Simulation summary

Formula & Symmetry & Case & Functional & Remark & Result \\
\hline
magnesium monoxide & Fm-3m, No. 225 & Hg_{Mg}, μ_tot(q = 0) = 0 μB, μ_tot(q = -1) = 1 μB & HISS + one-dimensional multiphonon theory with HSE06 coupling & near or past the s-wave limit, so it only shows fast capture; such values missed their lab check badly, and real capture can be far faster & direct multiphonon capture cross-section at 300 K (electron capture at charge 0) 2.6e-13 cm² \\
the aqueous cleavage of the Si-Si bond of Si(SiH3)2F-SiH3 (a cluster model of silicon) by HF2⁻ with NH4⁺ & - & 3 further explicit waters, etchant at 1 mol/L, its parts already together, associative path & LC-ωPBE-D3(BJ)/SMD//B3LYP-D4 & this method missed its lab check & Gibbs energy barrier at 25 °C (largest rise from the reactants or any minimum reached first) 102.5 kJ/mol; log10 of the Eyring rate per bond in s⁻¹ (25 °C, 1 mol/L of preassociated etchant) -5.2 \\
β-Si3N4(0001) with 6.0 NH2 and 6.0 NH per nm² & - & Cl atom (in Cl2Sb; bonded to Sb; one of 2 alike) of the adsorbed product of the step N-H* + SbCl3 → N-SbCl2* + HCl, coverage 0.67 per nm² & HSE06 ΔSCF on r2SCAN+rVV10 geometries & its lab check passed, but had no case like this; the product may have lower forms; less sure, as electrons probably drifted into a level that the hole pulls down & core-level Cl 2p3/2 binding energy (from the vacuum level of the adsorbate-free surface, calibrated to one measured line) 203.20 eV \\
CH3C(CH2)NCHCHN_ads → CH2C(CH2)NCHCHN_ads + H_ads on aluminum-terminated NiAl(100) & - & - & r2SCAN+rVV10//rev-vdW-DF2 & the same calculation in rev-vdW-DF2 missed its lab check & activation barrier from the adsorbed reactant 1.09 eV \\
corundum (aluminium oxide) & - & Au_{Al}, charge -1, spin 1/2, about C1 symmetry, nucleus: O with 3 Al at 1.80 to 1.94 Å and 1 Au at 2.05 Å, 2.05 Å from the atom with the most spin & r2SCAN on HSE06 geometries & - & net spin on the atom (in its Voronoi cell) 0.120 electrons \\
monoclinic hafnium dioxide & P21/c, No. 14 & (Lu_{Hf} + S_{O}) complex, charge -1, on the O site with 3 Hf at 2.04 to 2.14 Å, atom: Hf with 6 O at 2.05 to 2.28 Å and 1 S at 2.37 Å, 2.4 Å from the defect & r2SCAN ΔSCF & such values missed their lab check, which had only other elements; the frozen core may make Hf's shifts 10 to 20% too large & core-level Hf 4f binding-energy shift (relative to the perfect crystal) -0.47 eV; initial-state part of the Hf 4f shift (relative to the perfect crystal) -0.30 eV; final-state (screening) part of the Hf 4f shift (relative to the perfect crystal) -0.17 eV \\
a-InGaO (In:Ga = 1:1) & - & In atom (with a share of the trapped electrons; neighbours O at 2.06, 2.11 and 2.24 Å; nearest metal In at 2.79 Å; 4.55 Å from the defect) at interstitial H (charge -1; as a hydroxyl; nearest metals Ga at 2.3 Å, Ga at 2.6 Å, In at 2.6 Å, Ga at 2.7 Å and In at 2.7 Å) & r2SCAN & a learned potential made the glass; metals trap two of the electrons, and in HSE06 such forms are almost never as stable as charge +1; includes a lasting rearrangement of the glass & gain of s electrons in the atom's sphere (relative to the same atom without the defect) 0.18 \\
a C dangling bond (backed by three Si, a C adatom over a second-layer C) with added Cl near the interface of SiO2 on the polar faces of 4H-SiC & - & 0.4 Å into the amorphous SiO2 from interface 1, the Si face, (0001), of 4H-SiC against SiO2 & HSE06 & one site in one model; the passivant also bonds to other atoms; the defect moves or rebonds away from this site & net spin moment (charge state +2) 0.00 μB; length of the Cl atom's shortest bond, to C (charge state +2) 1.828 Å; intrinsic atomic orbital (IAO) charge of the Cl atom (charge state +2) 0.22 e \\
wurtzite gallium mononitride & - & (Be_{Ga} + Ca_{Ga}) complex, charge -1, spin 1/2, about C1 symmetry, nucleus: Ga with 4 N at 1.94 to 1.96 Å, 4.46 Å from the atom with the most spin & r2SCAN on HSE06 geometries & the isotropic part lacks core polarization; in a test radical the isotropic part was over 25% off the all-electron value & isotropic ⁶⁹Ga hyperfine coupling a 20.5 MHz; axial ⁶⁹Ga hyperfine coupling b (A∥ = a + 2b) 7.92 MHz \\
H-terminated Si(110) (apart from the reaction site) & - & band of the bend of SiH bonded to three Si (4 modes per cell) at the reacting site after the step H2O(g) → OH* + H* (at two bonded surface atoms (bare Si and bare Si)), cell covering 1.3 square nanometres & rev-vdW-DF2 & the product may have lower forms & harmonic wavenumber (intensity-weighted mean) 614 cm-1 \\
fluorinated silica glass (SiOF) at 7 at.% F (simulated as Si36F8O68) & - & reaction Si-O + H2S → Si-SH + H-O of one molecule with one Si-O bond, cleavage of one 1.62 Å bond selected for a low-lying TS, attacked Si coordinated to 1 F and 3 O, departing O to 2 Si, bond angle 122° at that O & transition-state theory on r2SCAN+rVV10 & not checked against measurements; the glass is a bond-switching model; may be several orders of magnitude too high; no tunnelling or back reaction & log10 of the rate constant in s⁻¹ (once the molecule is beside the bond, 25 °C) -10.0; log10 of the rate per bond in s⁻¹ (in equilibrium with the gas at 1 bar, 25 °C) -17.7 \\
anatase (titanium(IV) oxide) & - & N_{O}, spin magnetic moments of 2 and 1 μB in charge states +3 and +2, respectively, metastable in charge state +3 & r2SCAN & one charge is never the lowest (negative U); a lower electronic state was found; such values missed their lab check & relaxation energy (charge +2, from the geometry of charge +3) 1.43 eV \\
amorphous In-Ga oxide (In:Ga = 2:1) & - & O atom (neighbours In at 2.07 Å (which has 5 O), In at 2.08 Å (5 O), In at 2.11 Å (6 O)), defect-free, quenched sample 6, 1 eV broadening, energy scale calibrated to ZnO's measured peak & LAK with a full core hole on r2SCAN geometries & such values missed their lab check; a learned potential made the glass & onset of the O K-edge absorption (where the cross-section reaches 0.25 Mb) 531.31 eV; centroid of the O K-edge absorption (over 528 to 548 eV) 538.47 eV; peak energy of the O K-edge absorption (1st of 5 peaks) 533.0 eV; peak energy of the O K-edge absorption (2nd of 5 peaks) 534.9 eV; peak energy of the O K-edge absorption (3rd of 5 peaks) 538.3 eV; peak energy of the O K-edge absorption (4th of 5 peaks) 544.4 eV \\
aluminium nitride & P63mc, No. 186 & Sn replacing Al at an edge-type threading dislocation with an a-type Burgers vector, Burgers vector 1/3⟨11-20⟩, line along [0001], glide plane (1-100), core structure: 4 ring, one defect per 10.0 Å of line & HSE06 on r2SCAN geometries & not checked against measurements & most stable charge state (at the core, Fermi level at mid-gap) -1 e; most stable charge state (in the bulk, Fermi level at mid-gap) 1 e; transition level above the bulk valence band (+1/-1, at the core) 2.78 eV; transition level above the bulk valence band (+1/-1, in the bulk) 4.50 eV \\
zinc(II) sulfide & F-43m, No. 216 & Cl_S at the perfect screw dislocation, Burgers vector 1/2⟨110⟩, line along ⟨110⟩, core structure: shuffle set, in the middle of a six-membered ring, one defect per 15.2 Å of line & r2SCAN & not checked against measurements & transition level above the bulk valence band (+1/-1, at the core) 2.32 eV \\
aqueous conversion of [Fe(CH2N5)(OH)(H2O)4] (octahedral, quintet, ligand bound by 1 ring N) to [Fe(CH2N5)(OH)(H2O)3] (trigonal bipyramidal, quintet, ligand bound by 1 ring N) & - & balanced by liquid water; ligand, in any protonation state: 5-aminotetrazolate & r2SCAN-D4/SMD//B3LYP-D4 with no outer waters & not checked against measurements & standard Gibbs energy change at 25 °C -12.2 kJ/mol \\
clean (110) surface of rutile-phase GeO2 following HCl adsorption to a coverage of 0.9 molecules/nm² & - & reaction HCl(g) → HCl(surface, split or whole), simulation cell with a 1.07 nm² cross-section parallel to the surface & rev-vdW-DF2//r2SCAN+rVV10 & not checked against measurements; sensitive to the slab's thickness & mean reaction energy (from zero up to this coverage) -1.58 eV \\
ZrBr4 adsorbed on the ZrAl3(110) surface, D0₂₃ structure, Al-terminated & - & - & detailed balance with unit sticking on rev-vdW-DF2 & this method missed its lab check on binding energies & log10 of the desorption rate constant in s⁻¹ (200 °C) -8.4; log10 of the desorption rate constant in s⁻¹ (300 °C) -3.9; log10 of the desorption rate constant in s⁻¹ (400 °C) -0.8 \\
a-InZnO (In:Zn = 1:2) & - & O atom (bonded to 1 In and 3 Zn; 3.30 Å from the defect) at an O vacancy (charge +2; the missing O was bonded to 2 In and 2 Zn; nearest metals Zn at 1.9 Å, In at 1.9 Å, Zn at 2.0 Å, In at 2.5 Å and Zn at 3.0 Å) & r2SCAN & not checked against measurements; a learned potential made the glass; without the cell's charged background, about 0.2 eV higher per unit of positive charge; with the core hole its sign may differ & initial-state O 1s binding-energy shift (relative to its element's mean in the defect-free film) 0.31 eV; initial-state O 1s binding-energy shift (relative to the same atom without the defect) -0.02 eV \\
loss of one H atom from adsorbed CHCHCHCHCCH2C to the Ir(100) surface, leaving CHCCHCHCCH2C* and H* & - & - & harmonic transition-state theory on rev-vdW-DF2 & this method missed its lab check on barriers & log10 of the forward rate constant in s⁻¹ (200 °C) 11.7; log10 of the forward rate constant in s⁻¹ (300 °C) 11.9; log10 of the forward rate constant in s⁻¹ (400 °C) 12.1; log10 of the backward rate constant in s⁻¹ (300 °C, per site at unit coverages) 5.7 \\
monoclinic zirconium oxide & P21/c, No. 14 & (Si_{Zr} + Y_{Zr}) complex, defect charge 0, electron spin 1/2, point symmetry ~C1 & PBEsol on HSE06 geometries & a lower, rearranged state exists & net spin on all the O atoms 1.02 electrons; net spin on all the Si atoms 0.00 electrons; net spin on all the Y atoms 0.00 electrons; net spin on all the Zr atoms -0.02 electrons \\
(Li, Nb) co-doped layered hexagonal GaN with 16.7% Li and 16.7% Nb on the cation sites, layers held flat & - & zero stress, one Ga32Li8Nb8N48 special quasirandom structure (SQS) & r2SCAN+rVV10 & not checked against measurements; a structure has almost no gap, so the k-mesh may be too coarse & energy relative to the wurtzite phase 165.7 meV per formula unit \\
hexagonal 2H-WS2 (P63/mmc) with S sites 2.08% occupied by Si (7.7×10²⁰ dopants/cm³) & - & bulk layered structure, superlattice of neutral dopant atoms, dopant-free r2SCAN+rVV10 cell parameters & r2SCAN+rVV10 & not checked against measurements & mean linear lattice strain if the cell were freed -0.161 %; lattice strain along c if the cell were freed -1.027 %; lattice strain perpendicular to c if the cell were freed 0.272 %; linear lattice strain per dopant density -2.10 Å³; calculated change in the band gap from the dopants' lattice strain alone -0.057 eV \\
vanadium(III) nitride & P-6m2, No. 187 & solute Pt atoms, chemical potentials bounded by the elemental phases or spontaneous vacancy formation, competing compounds not considered & optB86b-vdW on r2SCAN geometries & not checked against measurements & equilibrium activation energy of diffusion as an interstitial, from its most stable site (V-rich) 8.73 eV; equilibrium activation energy of diffusion as an interstitial, from its most stable site (N-rich) 11.47 eV \\